Q: What does PET-MAD-S 1.6 (machine-learned potential) give for the (010) surface of GaAlAsSb [Cm] (8.0 Å film)?
A: The surface energy is 0.36 J/m².